At the PBEsol ΔSCF on r2SCAN geometries level, Rh_Ti in rutile titanium(IV) oxide [P4_2/mnm] (charge -1, atom: O with 2 Ti at 1.92 Å and 1 Rh at 2.00 Å, 2.0 Å from the defect) (remark: such values missed their lab check) shows an O 1s core-electron binding energy shift (ΔCEBE) relative to the pristine lattice of 0.29 eV.
At the HSE06 ΔSCF on r2SCAN geometries level, Sr on La's site next to interstitial H in rhombohedral LaAlO3 [R-3c] (charge 0, atom: O with 1 H at 0.99 Å, 2 Al at 1.96 to 2.06 Å, 3 La at 2.56 to 2.96 Å and 1 Sr at 2.87 Å, 1.0 Å from the defect) (remark: such values missed their lab check) shows an O 1s core-electron binding energy shift (ΔCEBE) relative to the pristine lattice of 2.34 eV.
According to r2SCAN ΔSCF on HSE06 geometries, an O atom (bonded to 3 Hf at 2.04 to 2.10 Å; 2.5 Å from the defect's centre; 3.3 Å into the amorphous HfO2 from the SiO2/HfO2 interface nearest the channel's upper face) at an O vacancy (charge 0; 1.1 Å into the amorphous HfO2 from the SiO2/HfO2 interface nearest the channel's upper face) in a stack of HfO2/SiO2 on Si(001) (remark: atoms' shifts narrowly missed their lab check; one small model of the interface; a final state kept from drawing electrons into an empty level; includes this model's interface dipole) has a ΔEB(O 1s) relative to the average inside the defect-free amorphous SiO2 on the upper channel surface of -1.61 eV.
At the HSE06 ΔSCF on r2SCAN geometries level, an O atom (neighbours Ga at 1.84 Å (which has 4 O), Ga at 1.85 Å (4 O), In at 2.20 Å (6 O)) in amorphous ternary oxide containing indium and gallium in a mole ratio of 1 to 1 (defect-free, quenched sample 6) (remark: not checked against measurements; a learned potential made the glass) shows an O 1s core-level binding energy shift relative to the O average in the defect-free film of -0.28 eV.
At the HSE06 ΔSCF on r2SCAN geometries level, the H_i–V_O center in sinoite (disilicon dinitride oxide) (charge +1, atom: O with 2 Si at 1.62 Å, 3.2 Å from the defect) (remark: such values missed their lab check; the H fills the vacancy) shows an O 1s core-electron binding energy shift (ΔCEBE) relative to the pristine lattice of 0.67 eV.
At the HSE06 ΔSCF on r2SCAN geometries level, an O atom (neighbours Zn at 1.88 Å (which has 3 O), Ga at 1.94 Å (4 O), Zn at 2.04 Å (4 O), Zn at 2.22 Å (4 O); 2.75 Å from the defect) at an O vacancy (charge +2; the missing O was bonded to 4 Zn; nearest metals Zn at 2.1 Å, Zn at 2.6 Å, Zn at 2.8 Å, Zn at 2.9 Å and Ga at 3.5 Å) in amorphous In-Ga-Zn oxide (In:Ga:Zn = 1:3:6) (remark: not checked against measurements; a learned potential made the glass; without the cell's charged background, about 0.2 eV higher per unit of positive charge) shows an O 1s core-level binding energy shift relative to the O average in the defect-free film of 0.98 eV.
At the r2SCAN ΔSCF level, a hydroxyl's O at interstitial H (charge -1; with two electrons trapped on metals) in amorphous In-Ga-Zn-O (In:Ga:Zn = 4:1:1) (remark: a learned potential made the glass; without the cell's charged background, about 0.2 eV higher per unit of positive charge; some sites may ionize in a larger cell; some sites aren't minima in HSE06; most sites include a lasting rearrangement of the glass; most sites are probably less stable than at charge +1) shows a mean shift in O 1s core-electron binding energy (ΔCEBE) across 30 sites, measured from the oxygen average in the defect-free film of 1.22 eV, a lowest of 30 site-resolved oxygen 1s binding-energy shifts, with the oxygen mean in the defect-free film taken as zero of 0.43 eV, a highest O 1s core-level shift among 30 sites, relative to the mean O 1s binding energy of the defect-free film of 2.72 eV, an O 1s XPS binding-energy shift from the element's average in the defect-free film (mean over the 7 sites 2-fold coordinated by In) of 0.94 eV, a ΔEB(O 1s) averaged over the 7 sites with a first coordination shell of 2 In and 1 Zn, measured from the mean O value in the film without defects of 1.20 eV and an O 1s XPS binding-energy shift from the element's average in the defect-free film (mean over the 7 sites 3-fold coordinated by In) of 1.28 eV.
At the HSE06 ΔSCF on r2SCAN geometries level, the V_In–Mo_In center in bixbyite diindium trioxide (charge 0, on the In site with 6 O at 2.18 Å and the In site with 6 O at 2.13 to 2.23 Å, atom: O with 1 Mo at 1.78 Å and 1 In at 2.29 Å, 1.8 Å from the defect) (remark: such values missed their lab check) shows an O 1s core-electron binding energy shift (ΔCEBE) relative to the pristine lattice of 1.04 eV.
According to PBEsol ΔSCF on HSE06 geometries, an O atom (bonded to 2 Si at 1.61 to 1.63 Å with an angle of 137°; 4.7 Å from the defect's centre; 5.3 Å into the amorphous SiO2 from the interface at the C face (000-1) of 4H-SiC) at an O vacancy (charge 0; 2.5 Å into the amorphous SiO2 from the interface at the C face (000-1) of 4H-SiC) in a stack of SiO2 on the polar faces of 4H-SiC (remark: atoms' shifts narrowly missed their lab check; one small model of the interface) has a ΔEB(O 1s) relative to the same atom in the defect-free system of -0.04 eV, an initial-state component of the O 1s CLS vs. the same atom in the defect-free cell of 0.03 eV and a core-hole screening contribution to the O 1s shift with respect to the same atom in the absence of the defect of -0.07 eV.
At the r2SCAN ΔSCF on HSE06 geometries level, an O atom (bonded to 2 Si at 1.66 to 1.67 Å with an angle of 142°; 1.7 Å from the defect's centre; 0.1 Å into the amorphous HfO2 from the interface) at a Si dangling bond (backed by two Si and one O) (charge 0; spin moment 1 μB; 0.5 Å into the Si from the interface) in a stack of HfO2 on (001)-oriented Si (remark: atoms' shifts narrowly missed their lab check; one small model of the interface; the mean of any spin-split line) shows an O 1s binding energy shift relative to the average inside the defect-free amorphous HfO2 of 0.97 eV.
According to HSE06 ΔSCF, an O atom (bonded to 2 Si at 1.67 to 1.68 Å with an angle of 168°; 1.7 Å from the defect's centre; 2.5 Å into the amorphous SiO2 from the Si/SiO2 interface at the channel's upper face) at interstitial H (charge +1; 1.0 Å into the amorphous SiO2 from the Si/SiO2 interface at the channel's upper face) in a stack of ZrO2/SiO2 bilayer on (001) silicon (remark: atoms' shifts narrowly missed their lab check; one small model of the interface) has a ΔEB(O 1s) relative to the same atom in the defect-free system of 0.85 eV.
At the HSE06 ΔSCF on r2SCAN geometries level, an O atom (neighbours Ga at 1.81 Å (which has 4 O), Zn at 1.88 Å (4 O), In at 2.10 Å (5 O); 3.72 Å from the defect) at an O vacancy with one H 3.6 Å away (charge -1; as H on metal; the missing O was bonded to 2 In and 1 Zn; the metals nearest to the vacant site are Zn at 1.4 Å, Ga at 1.5 Å, In at 2.4 Å, Zn at 2.9 Å and Zn at 3.5 Å) in a-InGaZnO4 model prepared by cooling at 3 K/ps (remark: not checked against measurements; a learned potential made the glass; metals trap two of the electrons, and in HSE06 such forms are almost never as stable as charge +1; without the cell's charged background, about 0.2 eV higher per unit of positive charge) shows an O 1s core-level binding energy shift relative to the O average in the defect-free film of -0.59 eV.
According to PBEsol ΔSCF on r2SCAN geometries, Be on Ga's site next to Hf on Ga's site in β-Ga2O3 [C2/m] (charge 0, on the Ga site with 6 O at 1.94 to 2.08 Å and the Ga site with 4 O at 1.84 to 1.87 Å, atom: O with 1 Be at 1.73 Å, 1 Ga at 1.97 Å and 1 Hf at 1.97 Å, 1.7 Å from the defect) (remark: such values missed their lab check) has an O 1s core-level shift relative to the same site in the perfect crystal of -0.26 eV and an O 1s core-level shift with respect to the site-averaged pristine bulk value of -0.48 eV.
At the HSE06 ΔSCF level, an O atom (bonded to 2 Si at 1.59 Å with an angle of 145°; 4.7 Å from the defect's centre; 5.8 Å into the amorphous SiO2 from the other interface) at an O vacancy (charge 0; 3.0 Å into the amorphous SiO2 from the interface) in a stack of orthorhombic Hf0.5Zr0.5O2(100) on amorphous SiO2 (remark: atoms' shifts narrowly missed their lab check; one small model of the interface; the alloy is an ordered stand-in) shows a ΔEB(O 1s) relative to the same atom in the defect-free system of -0.07 eV.
According to HSE06 ΔSCF on r2SCAN geometries, an O atom (of a hydroxyl; neighbours Zn at 2.02 Å (which has 4 O), In at 2.15 Å (6 O), In at 2.26 Å (6 O); H at 1.003 Å; 1.0 Å from the defect) at interstitial H (charge +1; as a hydroxyl; nearest metals Zn at 2.2 Å, Zn at 2.5 Å, In at 2.6 Å, In at 2.6 Å and In at 2.8 Å) in amorphous In-Zn oxide (In:Zn = 1:2) (remark: a learned potential made the glass; without the cell's charged background, about 0.2 eV higher per unit of positive charge) has an O 1s core-level binding energy shift relative to the O average in the defect-free film of 1.22 eV.
At the PBEsol ΔSCF on HSE06 geometries level, an O atom (bonded to 1 S at 1.64 Å and 2 Hf at 2.10 to 2.29 Å; bonded to the added S; 1.7 Å into the amorphous HfO2 from the interface) at an O vacancy with added S (charge +2; 2.6 Å into the amorphous HfO2 from the interface) in a stack of bilayer of a-HfO2 on top of a-In2O3 (remark: atoms' shifts narrowly missed their lab check; one small model of the interface; includes a wider rearrangement of the stack; includes this model's interface dipole) shows an O 1s binding energy shift relative to the average inside the defect-free amorphous In2O3 of 1.89 eV, an initial-state part of ΔEB(O 1s) w.r.t. the mean EB of interior sites in amorphous In2O3 with the defect absent of 1.34 eV and a total minus initial-state O 1s BE shift, both measured from the mean line inside the amorphous In2O3 with the defect absent of 0.55 eV.
At the HSE06 ΔSCF on r2SCAN+rVV10 geometries level, an O atom (in C3H7O; bonded to C, and to Zr of the surface) of reacted Ti(OiPr)4 (split into C9H21O3Ti (on O and Zr) and C3H7O (on Zr)) on bare monoclinic ZrO2(-111) (coverage 0.56 per nm²) (remark: not checked against measurements; other products may be lower) shows a ΔEB O 1s vs. gas-phase Ti(OiPr)4 O bonded to C and Ti of -1.16 eV.
According to r2SCAN ΔSCF on HSE06 geometries, an O atom (bonded to 3 Al at 1.75 to 1.96 Å; 2.3 Å from the defect's centre; 5.4 Å into the amorphous Al2O3 from the other interface) at an O vacancy (charge +2; 5.2 Å into the amorphous Al2O3 from the interface) in a stack of amorphous Al2O3 on amorphous InGa3Zn2O8 (remark: atoms' shifts narrowly missed their lab check; one small model of the interface) has an O 1s binding energy shift relative to the average inside the defect-free amorphous Al2O3 of 0.89 eV.
According to LAK ΔSCF on r2SCAN geometries, an O atom (of a hydroxyl; neighbours In at 2.10 Å (which has 6 O), In at 2.26 Å (6 O), In at 2.32 Å (5 O); H at 0.975 Å; 0.98 Å from the defect) at two interstitial H from a split H2 (charge 0; as one H on metal and a hydroxyl; the metals nearest to either H are In at 1.9 Å, In at 2.0 Å, In at 2.5 Å, In at 2.6 Å and In at 2.7 Å) in amorphous In-Ga-Zn oxide (In:Ga:Zn = 10:1:1) (remark: a learned potential made the glass) has an O 1s core-level binding energy shift relative to the O average in the defect-free film of 1.86 eV.
According to r2SCAN ΔSCF, the O atom (of those within 4 Å) whose 1s level changes most at an O vacancy (charge 0) in amorphous In-Ga-Zn oxide (In:Ga:Zn = 2:3:1) (remark: not checked against measurements; a learned potential made the glass; some sites may ionize in a larger cell; some sites include a lasting rearrangement of the glass) has a mean shift in O 1s core-electron binding energy (ΔCEBE) across 32 sites, measured from the oxygen average in the defect-free film of -0.15 eV, a lowest of 32 site-resolved oxygen 1s binding-energy shifts, with the oxygen mean in the defect-free film taken as zero of -1.06 eV, a highest O 1s core-level shift among 32 sites, relative to the mean O 1s binding energy of the defect-free film of 1.25 eV, an O 1s XPS BE shift variability between sites (1 SD, n = 32) of 0.54 eV, a ΔEB(O 1s) averaged over the 6 sites with a first coordination shell of 2 In and 1 Ga, measured from the mean O value in the film without defects of -0.54 eV and an O 1s ⟨ΔEb⟩ over the 3 sites with bonds to 2 In, 1 Ga and 1 Zn (zero at the mean O binding energy of the film without defects) of 0.07 eV.
According to HSE06 ΔSCF on r2SCAN geometries, Ge on Y's site next to interstitial H in cubic Y2O3 [Ia-3] (charge 0, on the Y site with 6 O at 2.28 Å, atom: O with 3 Y at 2.14 to 2.25 Å, 2.7 Å from the defect) (remark: such values missed their lab check) has an O 1s core-electron binding energy shift (ΔCEBE) relative to the pristine lattice of -0.72 eV.
At the r2SCAN ΔSCF on HSE06 geometries level, an O atom (bonded to 1 Ga at 1.94 Å, 2 In at 2.20 to 2.24 Å and 1 Hf at 2.37 Å; 4.3 Å from the defect's centre; 1.1 Å into the amorphous In3GaZn2O8 from the interface) at an O vacancy (charge +2; 0.5 Å into the amorphous In3GaZn2O8 from the interface) in a stack of bilayer of a-HfO2 on top of a-In3GaZn2O8 (remark: atoms' shifts narrowly missed their lab check; one small model of the interface; includes a wider rearrangement of the stack) shows an O 1s binding energy shift relative to the average inside the defect-free amorphous In3GaZn2O8 of 0.71 eV.
According to r2SCAN ΔSCF on r2SCAN+rVV10 geometries, an O atom (in O3Ru; bonded to Ru, and to Si of the surface; O-Ru 2.10 Å, O-surface Si 1.58 Å) of reacted RuO4 (split into O3Ru (on Co and Si) and O (on Co and Si)) on uncovered (111) face of CoSi2 with a terminal silicon–cobalt–silicon trilayer (coverage 0.91 per nm²) (remark: not checked against measurements; other products may be lower) has a BE(O 1s) + Φ(adsorbate-free surface) − BE(O 1s, O bonded to Ru in RuO4 gas) of -5.14 eV, an O 1s BE shift, initial-state part (adsorbate-free surface WF added, reference: O bonded to Ru in gas-phase RuO4) of -2.87 eV and an electronic relaxation part of the work-function-corrected oxygen 1s XPS shift vs. O attached to Ru in RuO4 vapour (Φ of the adsorbate-free surface added) of -2.27 eV.
At the HSE06 ΔSCF on r2SCAN geometries level, an O atom (neighbours Ga at 1.83 Å (which has 4 O), Ga at 1.87 Å (4 O), Zn at 1.93 Å (4 O)) in amorphous In-Ga-Zn-O (In:Ga:Zn = 1:2:1) (defect-free, quenched sample 7) (remark: not checked against measurements; a learned potential made the glass) shows an O 1s core-level binding energy shift relative to the O average in the defect-free film of 0.94 eV.